With r²SCAN, we obtain for Ru3Ir7 in C2/m, monoclinic a states at Fermi level with spin-orbit coupling of 0.81 per eV per atom and a cohesive energy with spin-orbit coupling of 6.35 eV/atom.
With r2SCAN+rVV10, we obtain for K4PaPu3S8 in R-3m, rhombohedral a states at Fermi level with spin-orbit coupling of 0.66 per eV per atom.
With r²SCAN, we obtain for YSbS in P4/nmm, tetragonal a states at Fermi level with spin-orbit coupling of 0.07 per eV per atom.
Calculations on RhPt8Ga6 in R-3, rhombohedral with r²SCAN yield a states at Fermi level with spin-orbit coupling of 0.35 per eV per atom.
Calculations on HfPdAu in P4/nmm, tetragonal with r²SCAN yield a states at Fermi level with spin-orbit coupling of 0.32 per eV per atom.
Calculations on UCu5 in F-43m with r²SCAN yield a states at Fermi level with spin-orbit coupling of 0.72 per eV per atom.
With r2SCAN+rVV10, we obtain for Rb2Mg3SnAs4 in Cm, monoclinic a states at Fermi level with spin-orbit coupling of 0.013 per eV per atom.
Calculations on Y4AuC2Sb in P-6m2, hexagonal with r²SCAN yield a states at Fermi level with spin-orbit coupling of 0.44 per eV per atom.
With r²SCAN, we obtain for antiperovskite Mn3SnN in Pm-3m a states at Fermi level with spin-orbit coupling of 0.33 per eV per atom.
With r²SCAN, we obtain for CaLaPtGa in Amm2, orthorhombic a states at Fermi level with spin-orbit coupling of 0.74 per eV per atom.
With r²SCAN, we obtain for SrAuZn in P-6m2 a states at Fermi level with spin-orbit coupling of 0.51 per eV per atom.
With r²SCAN, we obtain for WRh5Zn4 in P4/mmm, tetragonal a states at Fermi level with spin-orbit coupling of 0.54 per eV per atom and a cohesive energy with spin-orbit coupling of 4.36 eV/atom.
With r2SCAN+rVV10, we obtain for La8IrSe4S3 in R-3m, rhombohedral a states at Fermi level with spin-orbit coupling of 0.59 per eV per atom.
With r²SCAN, we obtain for WNiIr2 in Pmmm a states at Fermi level with spin-orbit coupling of 0.91 per eV per atom and a cohesive energy with spin-orbit coupling of 6.43 eV/atom.
With r2SCAN+rVV10, we obtain for Y4BiTeSe2 in P2/m, monoclinic a states at Fermi level with spin-orbit coupling of 0.39 per eV per atom.
With r²SCAN, we obtain for YbCuGe in P63/mmc a states at Fermi level with spin-orbit coupling of 2.43 per eV per atom.
With r²SCAN, we obtain for Fe3Ta2Se8 in Pbam, orthorhombic a states at Fermi level with spin-orbit coupling of 0.18 per eV per atom.
With r²SCAN, we obtain for CoPdPt in Cmcm, orthorhombic a states at Fermi level with spin-orbit coupling of 0.70 per eV per atom.
Calculations on ordered Hf0.75Zr0.25C in Pm-3m, cubic with r²SCAN yield a states at Fermi level with spin-orbit coupling of 0.12 per eV per atom and a cohesive energy with spin-orbit coupling of 7.83 eV/atom.
With r²SCAN, we obtain for Ca2Ir2ZnAl3 in Cm, monoclinic a states at Fermi level with spin-orbit coupling of 0.48 per eV per atom and a cohesive energy with spin-orbit coupling of 4.31 eV/atom.
Calculations on Y4Rh7Bi6 in Im-3m, cubic with r²SCAN yield a states at Fermi level with spin-orbit coupling of 0.49 per eV per atom.
Calculations on V2WPd in Cmmm, orthorhombic with r²SCAN yield a states at Fermi level with spin-orbit coupling of 0.84 per eV per atom.
With r²SCAN, we obtain for BiInSbO6 in P42nm a states at Fermi level with spin-orbit coupling of 0.24 per eV per atom.
Calculations on Tl3Sc2PaS6 in C2/m, monoclinic with r2SCAN+rVV10 yield a states at Fermi level with spin-orbit coupling of 0.64 per eV per atom.
With r²SCAN, we obtain for SrAu4GaAl8 in P4mm, tetragonal a states at Fermi level with spin-orbit coupling of 0.28 per eV per atom.
With r²SCAN, we obtain for Ba3Au4 in Immm, orthorhombic a states at Fermi level with spin-orbit coupling of 0.63 per eV per atom.
With r²SCAN, we obtain for ScHf2Rh5 in Pbam a states at Fermi level with spin-orbit coupling of 0.63 per eV per atom and a cohesive energy with spin-orbit coupling of 6.21 eV/atom.
Calculations on Au8InAl2 in C2/m with r²SCAN yield a states at Fermi level with spin-orbit coupling of 0.23 per eV per atom.
Calculations on W3CrB2 in Fmm2 with r²SCAN yield a states at Fermi level with spin-orbit coupling of 0.58 per eV per atom and a cohesive energy with spin-orbit coupling of 6.67 eV/atom.
Calculations on Co2NiPtAl4 in R-3m with r²SCAN yield a states at Fermi level with spin-orbit coupling of 0.21 per eV per atom and a cohesive energy with spin-orbit coupling of 4.87 eV/atom.
Calculations on YAgAu2Ga2 in P-3m1 with r²SCAN yield a states at Fermi level with spin-orbit coupling of 0.43 per eV per atom.
Calculations on La5Co2Pt in I4/mcm with r²SCAN yield a states at Fermi level with spin-orbit coupling of 0.81 per eV per atom and a cohesive energy with spin-orbit coupling of 4.49 eV/atom.